Simulation summary

H-terminated Si(100)-(2×1) (one H per dimer atom), etch step (*Si)2(*SiH)Si(CH3) + HF(g) → (*Si)2SiF(CH3) + *SiH2 (HF breaking the Si-Si dimer bond), 1.18 nm² cell by r2SCAN+rVV10 => zero-point vibrational energy (ZPVE) correction to the barrier height from the adsorbed state -0.13 eV, vibrational zero-point correction to the saddle-point energy relative to the infinitely separated reactants -0.08 eV, change in zero-point energy upon adsorption, before reaction 0.05 eV, zero-point term in the energy of reaction, referenced to the separated reactants 0.03 eV
gaseous tris(diethylamido)gallium (Ga(NEt2)3), Ga atom (bonded to 3 N), isolated molecule by r2SCAN ΔSCF on r2SCAN+rVV10 geometries (remark: its lab check passed, but lacked some of these elements; its calibration, in a metal, may not carry over) => Ga 2p3/2 binding energy (referenced to the vacuum level, calibrated to one measured line) 1122.41 eV
complexation reaction [Hf(OH)4(H2O)2] + NH3 ⇌ [Hf(NH3)(OH)4(H2O)] + H2O in aqueous medium by ωB97M-V/SMD//B3LYP-D4 with 12 explicit outer waters (remark: not checked against measurements, and ωB97M-V/SMD's mean absolute error on binding constants is 1.8 log units) => log K at 25 °C 2.1, standard Gibbs free energy of reaction at 25 °C -12.1 kJ mol⁻¹
amorphous indium-gallium oxide (1:1 In:Ga), O atom (bonded to 2 In and 1 Ga at 1.87 to 2.12 Å), defect-free, quenched sample 2 by HSE06 on r2SCAN geometries (remark: such values missed their lab check; a learned potential made the glass) => electric quadrupole coupling constant C_Q of the O-17 nucleus 4.12 MHz
amorphous gallium zinc oxide (Ga:Zn = 5:1 in atomic ratio) with interstitial oxygen, at a site where it rests at charge 0 as a peroxide ion, with O bonded to Ga at 2.06 Å, Ga at 2.07 Å, and O bonded to Ga at 1.93 Å, Ga at 2.06 Å by DD-PBE0 (remark: a learned potential made the glass; not checked against measurements, and a related check on crystals missed; a single hole may be bound too weakly; one site in one model) => U_eff -1.25 eV
clean (101) face of TiO2 in the anatase structure, O atom (in ClMoO2; bonded to Mo) of the adsorbed product of the step MoO2Cl2 → MoO2Cl* + Cl*, coverage 0.86 per nm² by r2SCAN on r2SCAN+rVV10 geometries (remark: the product may have lower forms) => ground-state QTAIM charge of O -0.72 e, QTAIM charge of O in the presence of the core hole, including the hole's charge -0.46 e, adsorbate Bader electron gain in the core-hole state (overstates charge transfer) 0.37
bare W(110), tetrakis(dimethylamido)hafnium adsorbed on a full inhibitor layer of C6H6 (bound by C6H6 → C6H5* + ½ H2; 2.7 per nm²), 1.48 nm² cell, gas at 10 Pa by transition-state theory on rev-vdW-DF2//r2SCAN+rVV10 (remark: not checked against measurements; with estimated vibrations) => log10 of the equilibrium fractional coverage by the intact molecule at 250 °C, ignoring reactions -8.5
W_2 cluster on a 1T-PtSe2 monolayer, unreacted with the surface by HSE06+D3(BJ)//r2SCAN+rVV10 (remark: the same calculation in r2SCAN+rVV10 missed its lab check; rests on an intact structure that is metastable against reacting with the surface; the flat form isn't level) => energy of the heaped or upright form less the flat-lying form 0.79 eV
cyclo[CCHCHCHCHCH] adsorbed on Ir(211) by r2SCAN+rVV10//rev-vdW-DF2 (remark: the same calculation in rev-vdW-DF2 missed its lab check) => ΔEf [CH4(g)/H2(g) reference] 4.96 eV
the Σ67 (972)[-111] symmetric tilt grain boundary in bcc Mo by LAK + Landauer transport (remark: the same calculation in r2SCAN missed its lab check) => RA product 0.811 fΩ m², ⟨R⟩, average electron reflection probability 47.9 %, specific Landauer conductance (per unit area) 0.5905 ×10¹⁵ S/m²
surface decomposition of CHNH* to HCN* + H* on the Si termination of NiSi2(111) by harmonic transition-state theory on rev-vdW-DF2 (remark: this method missed its lab check on barriers) => log₁₀ of the forward rate constant kf (s⁻¹) at 200 °C -1.6, log₁₀ of the forward rate constant kf (s⁻¹) at 300 °C 0.9, log₁₀ of the forward rate constant kf (s⁻¹) at 400 °C 2.7, log10 of the reverse rate constant in s⁻¹ at 300 °C, per site at unit coverages 3.1
tetragonal hafnium orthosilicate (I4_1/amd, #141), diffusion of the F_O-V_O complex, path: the lowest for long-range travel, charge +1 by r²SCAN (remark: a rival form or path lies close; not checked against measurements) => minimum eigenvalue of ΔPij = Pij(saddle) − ⟨Pij(ground state)⟩, averaged over orientations, P being the elastic dipole tensor (positive for expansion) -3.1 eV, intermediate principal value of the saddle-point elastic dipole tensor relative to the orientation-averaged ground state (positive = expansive) -1.7 eV, maximum eigenvalue of the elastic dipole difference P_saddle − ⟨Pgs⟩, with ⟨ ⟩ the average over orientations (positive = expansive) 5.0 eV
hexagonal ruthenium metal (P6_3/mmc, #194), free-standing (0001) slab, 1.07 nm thick,, 5 atomic layers, 300 K, current along [1-100] by r²SCAN (remark: not checked against measurements) => ballistic conductance divided by width (Gb/W) 23.9 G₀/nm, Sharvin conductance per unit area 1.74 ×10¹⁵ S/m², bulk-normalized ballistic conductance per area 1.24, conductivity relative to bulk at the same constant relaxation time 1.02
first intermediate in the aqueous cleavage of the Si-O bond of Si(OH)2F-OSi(OH)3 (a cluster model of SiO2) by water, 3 further explicit waters, in pure water, associative path; at this point: adduct by ωB97M-V/SMD//B3LYP-D4 => Si–O(leaving group) Wiberg bond index 0.67, central Si atomic charge (IAO) 1.93 e, q_IAO(leaving O) -1.03 e
HI on unpassivated TiN(100), coverage 0.86 per nm², reacted: split into I (on Ti) and H (on Ti), 1 I-H bond opened by r2SCAN+rVV10 (remark: this method missed its lab check; other products may be lower) => reactive adsorption energy E_ads vs. gas-phase adsorbate (more negative = stronger binding) -1.96 eV
CH3 adsorbed on the N-precovered Al-terminated θ-CuAl2(001) surface (8.2 N atoms/nm²), 1.46 nm² cell by rev-vdW-DF2 (remark: the surface itself rearranges; the search may have missed a lower arrangement of the layer; may include a further rebuilding of the surface) => net charge of the adsorbed species by Bader analysis -0.82 e, Δφ on adsorption -0.13 eV, highest unscaled harmonic adsorbate frequency ω_max 3002 cm^-1
cubic trimolybdenum silicide (Pm-3n, #223), Mo_Si-V_Si pair by r²SCAN (remark: this method missed its lab check on diffusion in compounds) => effective defect formation energy in the stoichiometric compound at 300 °C 4.94 eV
gallium(III) nitride, Ga monovacancy, net spin 0 μB at charge +1 and 1 μB at charge 0, in a metastable form at charge 0 by HISS (remark: the spin is unsure; may be a broken-symmetry spin state; such barriers missed their lab check, and real ones can be far lower) => height of the crossing point above the initial-state minimum in the configuration coordinate diagram, hole capture at q = 0 0.11 eV, Marcus barrier height for hole trapping at the defect with charge 0 0.11 eV
first intermediate in the aqueous cleavage of the Si-Si bond of SiH(OH)-SiH2 in the ring SiH(OH)(SiH2)3 (a cluster model of amorphous silicon) by HF, 3 further explicit waters, etchant at 1 mol/L, associative path; at this point: adduct by B3LYP-D4/C-PCM => Si(central)–Si(leaving) bond length 2.541 Å, interatomic distance between Si and F in the new bond 1.775 Å, angle subtended at the central atom by the added group and the leaving group 176 °
gas-phase reaction LaEt3 → LaEt2 + Et by r2SCAN-D4//PBE0-D3(BJ) (remark: not checked against measurements) => bond dissociation enthalpy at 298 K 241.6 kJ mol⁻¹
unimolecular decomposition of the free MoH(CO)5 cation to H + Mo(CO)5⁺ by ωB97M-V//ωB97X-D3(BJ) (remark: not checked against measurements) => energy change on dissociation at 0 K 2.42 eV
bare NiSi(010), in the setting Pnma, whose b is the shortest axis, C atom (bonded to 3 H and C) of intact adsorbed EtSH, coverage 0.89 per nm² by r2SCAN ΔSCF on r2SCAN+rVV10 geometries (remark: not checked against measurements; the thin slab distorts; the surface is metastable, as it has a lower form; at best metastable, as a reacted form is lower) => initial-state part of the C 1s shift (relative to C bonded to 3 H and C in gaseous EtSH, after adding the adsorbate-free surface's work function) 0.84 eV
dissociative ionization of gaseous AuS by electron impact to form Au⁺ + S + 2 e⁻ by PBE0-D3(BJ)//ωB97X-D3(BJ) (remark: not checked against measurements; includes a large, rough spin-orbit shift) => thermodynamic energy threshold E_thr at 0 K 12.03 eV
amorphous Al2O3 with 7.2 OH per 100 Å² of surface, reaction O-H* + WF6 → O-WF5* + HF at a full inhibitor layer of bis(dimethylamino)dimethylsilane (bound by SiMe2(NMe2)2 + H* → SiC4H12N* + C2H7N; 1.8 per nm²), less one molecule per cell,, 1.11 nm² cell by optB88-vdW//r2SCAN+rVV10 (remark: not checked against measurements; one patch of a glass that a learned potential made; other bonds change too; the slab has a lower form) => adsorbed-product state energy with respect to the isolated reactants -1.81 eV, reaction energy between isolated reactants and isolated products -0.99 eV
Σ41 (443)[1-10] symmetric tilt grain boundary in CsCl-type IrAl by r²SCAN (remark: may depend on the cell's size) => minimum Al-Al internuclear distance 2.43 Å, minimum Al-Ir distance 2.39 Å, minimum Ir-Ir internuclear distance 2.67 Å
low-density a-InGaZnO4 (ρ = 5.24 g/cm³), O atom (bonded to 2 In, 1 Ga and 1 Zn at 1.88 to 2.32 Å), defect-free, quenched sample 3 by LAK on r2SCAN geometries (remark: such values missed their lab check; a learned potential made the glass) => electric quadrupole coupling constant C_Q of the O-17 nucleus -2.85 MHz
a-Si3N4 with 4.3 NH2/nm² and 4.3 NH/nm², butanal adsorbed, 1.16 nm² cell by r2SCAN+rVV10 (remark: one patch of a glass that a learned potential made; the slab has a lower form) => shortest oxygen–hydrogen distance, from the molecule to the surface 2.05 Å, Bader net charge of the adsorbate -0.04 e
amorphous indium-gallium oxide (1:5 In:Ga), Ga atom (neighbours O at 1.78, 1.81 and 1.87 Å; nearest metal Ga at 2.80 Å; 1.93 Å from the defect) at an O vacancy (charge +1; the missing O was bonded to 3 Ga; nearest metals Ga at 1.7 Å, Ga at 1.9 Å, Ga at 2.3 Å, In at 3.5 Å and Ga at 3.7 Å) by r²SCAN (remark: not checked against measurements; a learned potential made the glass; this method's Ga and In couplings were 30 to 70% too small in two measured radicals; the isotropic part lacks core polarization; this form is never the stable one in HSE06) => Ga-69 isotropic HFCC 583 MHz, ⁶⁹Ga principal hyperfine coupling (smallest in magnitude) 532 MHz, intermediate-magnitude ⁶⁹Ga A-tensor principal component 539 MHz, largest-magnitude ⁶⁹Ga A-tensor principal component 679 MHz
the aqueous cleavage of the Si-N bond of Si(OSiH3)2(OH)-NHSiH3 (a cluster model of silicon oxynitride) by HF with H3O⁺, 3 further explicit waters, etchant at 1 mol/L, its parts already together, associative path by ωB97M-V/SMD//B3LYP-D4 (remark: this method missed its lab check; the change with temperature is unreliable; ωB97M-V's Si-N barriers are far below those from measured etch rates) => Gibbs free energy of activation ΔG‡ at 80 °C for the greatest climb from the reactants or any previously reached minimum 38.4 kJ mol⁻¹, common logarithm of the transition-state theory (TST) rate per bond per second with 1 molar pre-associated etchant at 80 °C 7.2
an adlayer of CoCp on Si-terminated CoSi2(111), 1.12 nm² cell by optB88-vdW//rev-vdW-DF2 (remark: not checked against measurements) => ΔEf per adsorbate at 0.9 nm^-2 vs. Co(s), CH4(g), H2(g), mean 4.17 eV, ΔEf per adsorbate at 1.8 nm^-2 vs. Co(s), CH4(g), H2(g), mean 4.30 eV, ΔEf per adsorbate at 2.7 nm^-2 vs. Co(s), CH4(g), H2(g), mean 4.39 eV, ΔEf per adsorbate at 3.6 nm^-2 vs. Co(s), CH4(g), H2(g), mean 4.96 eV
free-standing (-101) slab of monoclinic (P21/c) ZrO2 with 8 cation layers, at +1.5% biaxial strain, bare by r2SCAN+rVV10 (remark: not checked against measurements) => surface formation energy (mean of both faces, relative to the equally strained crystal) 1.6 J/m^2, energy with respect to strain-free monoclinic bulk (P21/c) 464.3 meV per cation, energy of the corresponding bulk at the same strain with respect to unstrained monoclinic (P21/c) bulk 17.3 meV per cation, abs. face-to-face vacuum-level offset 0.00 eV
V_O + H near the interface of a-SiO2 on a-InGaZnO4 (model 2), 0.5 Å into the amorphous InGaZnO4 from interface 1 by HSE06 (remark: one site in one model; includes a wider rearrangement of the stack; a lower structure may be missing; not checked against measurements) => Eb (positive if bound) vs. interstitial H 5.0 Å into amorphous SiO2, EF at the conduction band minimum of amorphous InGaZnO4 1.04 eV